crystal  symmetry  theory  remark  result
LaSn₂  I4₁/amd, tetragonal  hybrid DFT (HSE06)  without LO-TO splitting  top optical phonon 174 cm-1
CdGaSbSe  R3m, rhombohedral  PET-OMAD-S (machine-learned potential)  -  volume 28 Å³/atom